Simulation summary

HSE06+D3(BJ) predicts that MgCdZn6O8 [Pm] (remark: doubtful: it includes the strain energy of another functional's geometry) has an enthalpy of mixing ΔH_mix from the Pm end members MgZn3O4 and CdZn3O4 of 5.417 meV/atom.